Formula	Symmetry	System	Theory	E_f [eV]
Cu4La3P4	#71	neutral V_Cu (4-fold site), 33-atom supercell, elemental reference states	DFT-r2SCAN	-0.03
NbBaAs	#129	neutral O_i, 24-atom supercell, elemental reference states	MACE-MPA-0 (machine-learned potential)	-3.94